First-principles data

MoTiH [Cm, No. 8] (-2.4% equibiaxial strain in (100)) was studied in PBE, where its electronic density of states near the Fermi level (within about 0.2 eV) equals 0.732 states/eV per atom, its average Fermi velocity equals 3.462 10⁵ m/s, its strain-induced change in total energy equals 13.13 meV/atom and its mean in-plane stress (negative in compression) equals -7.409 GPa.
Within PBE, Nd2SbO2 [I4/mmm, No. 139] (-1% equibiaxial strain in (110)) (remark: doubtful) is found to have an electronic density of states near the Fermi level (within about 0.2 eV) of 1.852 states/eV per atom.